Computed values

The O_i–O_i center in IGZO (InGaZnO4) [P2/m] (Ga and Zn ordered in rows, charge -2, on the O site with 2 Ga at 1.89 to 1.90 Å and 2 Zn at 1.99 to 2.34 Å, atom: Zn with 6 O at 1.98 to 2.48 Å, 2.1 Å from the defect) was studied in r2SCAN, where its Bader charge of Zn (ground state) equals 1.37 e and its change in the Bader charge of Zn (from the perfect crystal) equals 0.04 e.